We ran DFT-HSE06 on interstitial H near the GeO2/Ge(001) interface (depth 7.7 Å in Ge (interface 2), bonded to 2 Ge in charge state +1 and to 1 Ge in charge state -1) (remark: one site in one model; its depth differs with its charge; this method missed its lab check) and found that its transition level above valence band of Ge (+1/-1) is 0.34 eV, its transition level below conduction band of Ge (+1/-1) is 0.32 eV, its transition level above valence band of amorphous GeO2 (+1/-1) is 3.54 eV and its transition level below conduction band of amorphous GeO2 (+1/-1) is 1.65 eV.